Simulation summary

Task: estimate the r²SCAN result for RbAcF4 (space group P4/mmm).
Answer: hole mass (in the ab plane) 3.1 m_e

Q: What does r²SCAN+U give for CrMoO6Si (space group P42nm)?
A: The hole mass (in the ab plane) is 1.9 m_e.

Q: What does r²SCAN+rVV10 give for C14H13IN2O3 (space group P-1)?
A: The hole mass (at 4° from [101]) is 1.9 m_e, the hole mass (at 11° from [10−1]) is 7.4 m_e and the hole mass (at 2° from the normal to the ac plane) is 43 m_e.

Task: estimate the r²SCAN+rVV10 result for CsGa3S5 (space group P21/c).
Answer: hole mass (along c) 1.7 m_e and hole mass (along b) 4.5 m_e

Q: What does r²SCAN+U give for CuFeF5 (space group P-1)?
A: The hole mass (at 11° from the normal to the bc plane) is 7.3 m_e and the hole mass (at 12° from [011]) is 31 m_e.

Task: estimate the r²SCAN result for AgF8KY2 (space group Pmmm).
Answer: hole mass (along b) 4.5 m_e and hole mass (along a) 46 m_e

Task: estimate the r²SCAN+rVV10 result for Au3KS2 (space group P-3m1).
Answer: hole mass (in the ab plane) 0.36 m_e and hole mass (along c) 1.0 m_e

Q: What does r²SCAN+rVV10 give for RbLiAc2S4 (space group Cmcm)?
A: The hole mass (along c) is 1.1 m_e, the hole mass (along a) is 4.0 m_e and the hole mass (along b) is 7.9 m_e.

Q: What does r²SCAN give for Ce4O10Th (space group I4/m)?
A: The hole mass (in the ab plane) is 1.9 m_e and the hole mass (along c) is 1.4 m_e.

Q: What does r²SCAN+U+rVV10 give for TiBr2F (space group Immm)?
A: The hole mass (along a) is 1.1 m_e, the hole mass (along c) is 3.5 m_e and the hole mass (along b) is 43 m_e.

Task: estimate the r²SCAN+rVV10 result for Cs3NpSe8Y3 (space group R-3m).
Answer: hole mass (in the ab plane) 1.3 m_e and hole mass (along c) 8.3 m_e

Task: estimate the r²SCAN result for GaGd3S6 (space group Cmc21).
Answer: hole mass (along a) 0.81 m_e, hole mass (along c) 0.84 m_e and hole mass (along b) 22 m_e

Q: What does r²SCAN give for O8SrV2Zr (space group C2/m)?
A: The hole mass (along b) is 1.3 m_e, the hole mass (at 10° from [10−1]) is 2.5 m_e and the hole mass (along [101]) is 8.9 m_e.

Task: estimate the r²SCAN+U result for Tutton salt Tl2Mn(SeO4)2·6H2O.
Answer: hole mass (at 2° from a) 22 m_e

Task: estimate the r²SCAN result for AgS4ScSn (space group Imma).
Answer: hole mass (along b) 0.40 m_e, hole mass (along c) 1.2 m_e and hole mass (along a) 2.8 m_e

Task: estimate the r²SCAN+U result for MnSnGeO6 (space group P42nm).
Answer: hole mass (in the ab plane) 1.4 m_e and hole mass (along c) 1.9 m_e

Q: What does r²SCAN+rVV10 give for C12H16N2O5 (space group P-1)?
A: The hole mass (at 5° from [1−10]) is 11 m_e.

Task: estimate the r²SCAN+U result for Ca2ClFeO3 (space group P4/nmm).
Answer: hole mass (in the ab plane) 0.92 m_e

Task: estimate the r²SCAN+rVV10 result for LaS3Sb (space group P21/c).
Answer: hole mass (at 17° from a) 0.45 m_e, hole mass (along b) 0.71 m_e and hole mass (at 17° from the normal to the ab plane) 1.8 m_e

Task: estimate the r²SCAN result for BaCaAl4O8 (space group P-31m).
Answer: hole mass (in the ab plane) 3.6 m_e and hole mass (along c) 7.7 m_e

Q: What does r²SCAN+rVV10 give for FPS3 (space group Pc)?
A: The hole mass (along b) is 1.3 m_e, the hole mass (at 10° from a) is 1.3 m_e and the hole mass (at 10° from the normal to the ab plane) is 2.3 m_e.

Task: estimate the r²SCAN result for Ag2BaCuF6 (space group P21/c).
Answer: hole mass (along b) 3.0 m_e, hole mass (at 6° from a) 13 m_e and hole mass (at 6° from the normal to the ab plane) 26 m_e

Task: estimate the r²SCAN+rVV10 result for I6InRh (space group C2).
Answer: hole mass (along [101]) 0.93 m_e, hole mass (along b) 3.6 m_e and hole mass (along [10−1]) 8.3 m_e

Q: What does r²SCAN+rVV10 give for C30H38N4O6S2 (space group P-1)?
A: The hole mass (at 2° from a) is 11 m_e.

Q: What does r²SCAN+rVV10 give for Np2Rb3Se6U (space group C2/m)?
A: The hole mass (along a) is 1.0 m_e, the hole mass (along b) is 2.1 m_e and the hole mass (normal to the ab plane) is 29 m_e.

Q: What does r²SCAN+rVV10 give for CHN5O2 (space group P21)?
A: The hole mass (along b) is 31 m_e and the hole mass (at 2° from the normal to the ab plane) is 39 m_e.

Q: What does r²SCAN+U give for NiO6Sr2Te (space group P21/c)?
A: The hole mass (normal to the ab plane) is 1.3 m_e, the hole mass (along b) is 2.1 m_e and the hole mass (along a) is 2.4 m_e.

Task: estimate the r²SCAN+rVV10 result for Cs3PrSe6Tm2 (space group C2/m).
Answer: hole mass (along a) 0.55 m_e, hole mass (along b) 0.56 m_e and hole mass (normal to the ab plane) 4.0 m_e

Q: What does r²SCAN+rVV10 give for Cl6CsHgRu (space group P312)?
A: The hole mass (in the ab plane) is 8.6 m_e.

Q: What does r²SCAN+U give for AsNa3Ni3O8 (space group P-1)?
A: The hole mass (along b) is 0.84 m_e and the hole mass (at 30° from a) is 6.2 m_e.

Q: What does r²SCAN give for Ba2CeN4Th (space group P2/m)?
A: The hole mass (along b) is 0.60 m_e, the hole mass (at 12° from [101]) is 0.71 m_e and the hole mass (at 10° from [10−1]) is 1.2 m_e.

Task: estimate the r²SCAN+rVV10 result for H4S3Sr (space group Pmc21).
Answer: hole mass (along a) 2.6 m_e, hole mass (along c) 11 m_e and hole mass (along b) 12 m_e